formula & case & functional & result \\
\hline
Mg substituting for one Si atom at a depth of 3.1 Å in Si-terminated PtSi(011) & axes b < a < c & rev-vdW-DF2 & height of Mg above the clean surface's top atoms -2.92 Å; displacement of Mg from the lattice site 0.17 Å; distance from Mg to the nearest Pt 2.50 Å; distance from Mg to the nearest Si 2.92 Å; Bader charge of Mg 1.52 e; largest displacement of a host atom 0.30 Å \\
Mg in place of one Rh atom in the top plane of the Rh(100) surface & - & rev-vdW-DF2 & height of Mg above the clean surface's top atoms 0.33 Å; displacement of Mg from the lattice site 0.33 Å; distance from Mg to the nearest Rh 2.78 Å; Bader charge of Mg 1.40 e; largest displacement of a host atom 0.06 Å \\